Computed values

The reaction O-SiCl3* + H2 → O-SiHCl2* + HCl (co-reactant's ligand exchange; following O-H* + SiCl4 → O-SiCl3* + HCl; the grafted Si is bonded to one O of the surface) on α-cristobalite SiO₂(101) surface with 4.9 single silanol groups/nm² (1.63 nm² surface cell) was studied in HSE06-D3(BJ)//r2SCAN+rVV10 with a ωB97M-V cluster correction (remark: not checked against measurements), where its adsorption energy before reaction (negative if bound) equals -0.08 eV, its reaction energy (from the separated reactants to the separated products) equals 0.86 eV, its reaction energy (from the separated reactants to the adsorbed products, before desorption) equals 0.65 eV and its desorption energy of the gaseous product equals 0.21 eV.

Within HSE06-D3(BJ)//r2SCAN+rVV10, the etch step (*Ge)2(*GeBr)GeBr + H2O(g) → (*Ge)2(*GeBr)Ge(OH) + HBr(g) (H2O replacing Br) on Br/Ge(100)-(2×1) with Br-Ge-Ge-Br dimers (1.28 nm² supercell) (remark: not checked against measurements) is found to have an adsorption energy before reaction (negative if bound) of -0.44 eV, a reaction energy (from the separated reactants to the separated products) of 0.86 eV, a reaction energy (from the separated reactants to the adsorbed products, before desorption) of 0.54 eV and a desorption energy of the gaseous product of 0.32 eV.

The reaction O-H* + Si2Cl6 → O-Si(SiCl3)Cl2* + HCl (first ligand exchange; SiCl3 = trichlorosilyl) on a-Al₂O₃ with 7.2 OH/nm² (surface cell area 1.11 nm²) was studied in HSE06-D3(BJ)//r2SCAN+rVV10 (remark: not checked against measurements; one patch of a glass that a learned potential made; other bonds change too), where its adsorption energy before reaction (negative if bound) equals -1.58 eV, its reaction energy (from the separated reactants to the separated products) equals -1.47 eV, its reaction energy (from the separated reactants to the adsorbed products, before desorption) equals -1.93 eV and its desorption energy of the gaseous product equals 0.46 eV.

The etch step (*N)2(*NH)Si(OH) + HCl(g) → (*N)2(*NH)SiCl + H2O(g) (HCl replacing OH) on β-Si₃N₄(0001) slab capped with 6.0 NH₂/nm² and 6.0 NH/nm² (1.50 nm² supercell) was studied in RPBE//r2SCAN+rVV10 (remark: not checked against measurements; a proton is already shared or passed in the adsorbed state), where its adsorption energy before reaction (negative if bound) equals -0.41 eV.